Calculated properties

With HSE06 hybrid DFT, we obtain for a neutral Ag vacancy in KAg2SbSe4 (space group I-42m) (32-atom cell, from the pure elements) (remark: doubtful: it includes the strain energy of another functional's geometry) an E$_{form}$ of 1.0 eV.

Calculations on a neutral S vacancy (site 2 of 6) in Cd6HgS6Se (space group R3m) (42-atom cell, from the pure elements) with MACE-MPA-0 (machine-learned potential) yield an E$_{form}$ of 2.7 eV.

Calculations on a neutral As vacancy defect (site 3 of 3) in Ga$_3$As$_2$Sb (space group P-4m2) (24 atoms per supercell, pure elements as reference) with DFT (PBEsol) yield an E$_{form}$ of 2.8 eV.

With HSE06 hybrid DFT, we obtain for a neutral K interstitial in KRuTeO6 (space group P312) (27-atom cell, from the pure elements) (remark: not the ground state; doubtful: it includes the strain energy of another functional's geometry) an E$_{form}$ of -2.7 eV.

With DFT (PBEsol), we obtain for a neutral B interstitial in MgTi2Rh3 (space group P4/mmm) (24-atom cell, from the pure elements) an E$_{form}$ of 1.6 eV.

With DFT-LDA, we obtain for a neutral Ca vacancy in Ca2H3Br (space group P-3m1) (54-atom cell, from the pure elements) (remark: doubtful: it includes the strain energy of another functional's geometry) an E$_{form}$ of 3.4 eV.

Calculations on a neutral Se vacancy defect (site 1 of 5) in Pb$_7$SSe$_5$Te (space group Cm) (42 atoms per supercell, pure elements as reference) with DFT (PBEsol) yield an E$_{form}$ of 2.2 eV.

Calculations on a neutral Nb vacancy defect (17-fold site) in Nb$_5$BGe$_3$ (space group P6$_3$/mcm) (36 atoms per supercell, pure elements as reference) with r2SCAN meta-GGA yield an E$_{form}$ of 2.8 eV.

Calculations on a neutral Cu interstitial in CdZn6S7 (space group C2) (28-atom cell, from the pure elements) with MACE-MPA-0 (machine-learned potential) yield an E$_{form}$ of 1.4 eV.

Calculations on a neutral Pb vacancy in Cs2AgPbCl6 (space group I4/m) (40-atom cell, from the pure elements) with DFT (PBEsol) (remark: doubtful) yield an E$_{form}$ of 3.4 eV.

Calculations on a neutral Zr-on-Sn antisite in a sheet of ZrTiSnS6 (36-atom cell, from the pure elements) with HSE06 hybrid DFT (remark: doubtful: it includes the strain energy of another functional's geometry) yield an E$_{form}$ of -4.3 eV.

With optPBE-vdW, we obtain for a neutral Hf vacancy defect (site 1 of 2) in Hf$_3$MnN (space group Cmcm) (30 atoms per supercell, pure elements as reference) (remark: doubtful: it includes the strain energy of another functional's geometry) an E$_{form}$ of 4.7 eV.

With r2SCAN+D3(BJ)-ATM, we obtain for a neutral Se vacancy (next to 2 Al and 1 Ga) in a sheet of GaAlSe3 (60-atom cell, from the pure elements) (remark: doubtful: it includes the strain energy of another functional's geometry) an E$_{form}$ of 2.7 eV.

With DFT (PBEsol), we obtain for a neutral Se vacancy defect (site 1 of 3) in PtNb$_2$Se$_6$ (space group C2/m) (27 atoms per supercell, pure elements as reference) (remark: doubtful: it includes the strain energy of another functional's geometry) an E$_{form}$ of 2.7 eV.

Calculations on a neutral Si vacancy (site 2 of 3) in Zr2Pt3PdSi4 (space group P-4m2) (40-atom cell, from the pure elements) with r2SCAN+rVV10 yield an E$_{form}$ of 1.7 eV.

With r2SCAN meta-GGA, we obtain for a neutral As-on-P antisite in Ga2Al3PAs4 (space group R3m) (70-atom cell, from the pure elements) an E$_{form}$ of 0.1 eV.

With r2SCAN+D4, we obtain for a neutral Cs vacancy defect in Cs$_2$SrCdCl$_6$ (space group Fm-3m) (30 atoms per supercell, pure elements as reference) an E$_{form}$ of 6.2 eV.

With PET-OMAD-S (machine-learned potential), we obtain for a neutral Au vacancy defect in Ba$_3$SrAu$_4$ (space group Im-3m) (32 atoms per supercell, pure elements as reference) an E$_{form}$ of 1.1 eV.

Calculations on a neutral Ga vacancy in BaPd3Ga2 (space group P6/mmm) (36-atom cell, from the pure elements) with rev-vdW-DF2 (remark: doubtful: it includes the strain energy of another functional's geometry) yield an E$_{form}$ of 1.6 eV.

With r2SCAN+rVV10, we obtain for a neutral S vacancy defect (site 3 of 5) in Ti$_2$Mo$_2$S$_5$Te$_3$ (space group P3m1) (36 atoms per supercell, pure elements as reference) an E$_{form}$ of 1.3 eV.

With HSE06 hybrid DFT, we obtain for a neutral Al vacancy defect (5-fold site) in SrPtAl$_6$ (space group P4/mmm) (32 atoms per supercell, pure elements as reference) (remark: doubtful: it includes the strain energy of another functional's geometry) an E$_{form}$ of 1.4 eV.

With r2SCAN+SOC, we obtain for a neutral Ge antisite on the Pd site in PdGeTe (space group P2$_1$3) (24 atoms per supercell, pure elements as reference) (remark: doubtful: it includes the strain energy of another functional's geometry) an E$_{form}$ of 1.4 eV.

With r2SCAN meta-GGA, we obtain for a neutral Zr interstitial in ZrVSi2O7 (space group C2) (33-atom cell, from the pure elements) an E$_{form}$ of 4.0 eV.

With DFT (PBEsol), we obtain for a neutral Rh vacancy in Ca2RhIn3 (space group P63/mmc) (36-atom cell, from the pure elements) an E$_{form}$ of 1.9 eV.